Simulation summary

r2SCAN ΔSCF on r2SCAN+rVV10 geometries predicts that a surface Hf atom (bonded to 6 O, and to Ru of the adsorbate; 1.6 Å below the adsorbate-free surface's top heavy atom) beside the adsorbed product of the step O-H* + Ru(EtCp)(dmpd) → O-Ru(EtCp)* + Hdmpd (dmpd = 2,4-dimethylpentadienyl) on OH-terminated m-HfO2(-111) (terminal OH: 2.3 nm⁻², bridging OH: 2.3 nm⁻²) (adsorbed at an areal density of 0.76/nm²) (remark: its lab check passed, but had no case like this; its calibration, in a metal, may not carry over; the product may have lower forms; less sure for a transition metal in a compound) has a Hf 4f7/2 binding energy (referenced to the vacuum level of the adsorbate-free surface, calibrated to one measured line) of 20.99 eV.